DFT results

| formula | space group | method | shear modulus [GPa] | Young's modulus [GPa] |
|---|---|---|---|---|
| orthorhombic MnNiGe | - | DFT (r2SCAN) | 52 | 136 |
| stibnite antimony trisulfide | - | r²SCAN+rVV10 | 17 | 42 |
| monoclinic MgNiTi4N6 | C2/m, monoclinic | DFT (r2SCAN) | 94 | 247 |
| tetragonal Co12Pt4N3 | I4/mmm, tetragonal | DFT (r2SCAN) | 107 | 280 |
| hexagonal Fe24BP11 | P-62m, hexagonal | DFT (r2SCAN) | 106 | 273 |
| orthorhombic K2CoO3 | Cmcm, orthorhombic | DFT (r2SCAN) | 18 | 48 |
| cubic Zn2Co3IrS8 | P4332, cubic | DFT (r2SCAN) | 61 | 156 |
| monoclinic Cs4Cu5ZnHf2F24 | C2/m, monoclinic | r²SCAN+U | 20 | 52 |
| tetragonal Co2TiGa | I4/mmm, tetragonal | DFT (r2SCAN) | 109 | 271 |
| tetragonal VMn2 | I4/mmm, tetragonal | DFT (PBEsol) | 122 | 320 |
| orthorhombic YFe2GeC | Cmcm, orthorhombic | DFT (r2SCAN) | 77 | 194 |
| tetragonal Ti4MoNi3 | P4/mmm, tetragonal | DFT (r2SCAN) | 59.4 | 160 |
| zincblende magnesium telluride | - | DFT (r2SCAN) | 14 | 37 |
| tetragonal Ba2Mn2BeAs2Te2 | P-4m2, tetragonal | r²SCAN+rVV10 | 29 | 73 |
| rhombohedral MoTcC2 | R-3m, rhombohedral | DFT (r2SCAN) | 206 | 519 |
| NaMn2P2 | I4/mmm | DFT (r2SCAN) | 33 | 75 |
| tetragonal Cu2GeO4 | P42/mcm, tetragonal | r²SCAN+U | 31 | 86 |
| rhombohedral NaAgSc2Se4 | R-3m, rhombohedral | DFT (r2SCAN) | 20 | 54 |
| cubic Nb6BiSb | F4132, cubic | DFT (r2SCAN) | 79 | 205 |
| orthorhombic NiFe10O16 | C2221, orthorhombic | r²SCAN+U | 69 | 184 |
| trigonal Mg2TiO3 | P-3m1, trigonal | r²SCAN+U | 124 | 296 |
| rhombohedral MgTiO2 | R-3m, rhombohedral | DFT (r2SCAN) | 137 | 328 |
| rhombohedral Mg7NiMn6O14 | R-3, rhombohedral | r²SCAN+U | 98 | 245 |
| Sc2CBr2 | P-3m1 | DFT (r2SCAN) | 21 | 52 |